First-principles data

* LiMgO4V [Cmcm]: r2SCAN shifted to the HSE06 gap direct absorption onset at α = 1 μm⁻¹ 5.23 eV, calculated offset of the absorption onset above the band gap 0.16 eV, direct absorption onset at α = 10 μm⁻¹ 5.37 eV, 589 nm absorption coefficient due to k-conserving transitions 0.00 per μm, η_max of an ideal 0.5 μm thick solar cell (direct transitions only) 0.0 %
* N4Na3O12Rb [R32]: r2SCAN shifted to the HSE06 gap direct absorption onset at α = 1 μm⁻¹ 5.65 eV, calculated offset of the absorption onset above the band gap 0.69 eV, direct absorption onset at α = 10 μm⁻¹ 6.52 eV, 589 nm absorption coefficient due to k-conserving transitions 0.00 per μm, η_max of an ideal 0.5 μm thick solar cell (direct transitions only) 0.0 %